Task: estimate the DFT (PBEsol) result for ScGaV2O8 (space group P-1).
Answer: hole mass (harmonic mean over directions) 2.486 m_e

Task: estimate the rev-vdW-DF2 result for copper gallium selenide (space group Ibam).
Answer: hole mass (harmonic mean over directions) 0.317 m_e
In experiments on CuGaSe2 (I-42d), the hole mass is 1.2 m_e.

Q: What does r2SCAN meta-GGA give for Rb8AgAuBr6 (rubidium silver gold bromide) (space group Immm)?
A: The hole mass (harmonic mean over directions) is 3.104 m_e.

Task: estimate the GLLB-SC result for Tl4C2SeS5 (space group C2) (remark: doubtful).
Answer: hole mass (harmonic mean over directions) 1.542 m_e

Q: What does OFR2 give for KCrS2O8 (space group P-3) (remark: doubtful)?
A: The hole mass (harmonic mean over directions) is 8.317 m_e.

Q: What does rev-vdW-DF2 give for In2Ga2SSe3 (space group Pm)?
A: The hole mass (harmonic mean over directions) is 0.168 m_e.

Q: What does TM give for B2Al3N4P (space group I-4m2)?
A: The hole mass (harmonic mean over directions) is 0.470 m_e.

Q: What does MS-PBEl give for C8H6Br2N2 (space group Pca21)?
A: The hole mass (harmonic mean over directions) is 1.724 m_e.